Q: What does PBEsol give for a (110)-oriented surface of zinc-blende gallium bismuthide (thickness t = 13.4 Å) (remark: doubtful)?
A: The mean density of states in a window of roughly ±0.2 eV centred on EF is 0.044 states/eV per atom.

Task: estimate the SevenNet-l3i5 (machine-learned potential) result for HfZr2Ni3Al3 (space group Amm2).
Answer: modulus of rigidity (Hill average) 22.69 GPa and Hill Young's modulus EH 64.59 GPa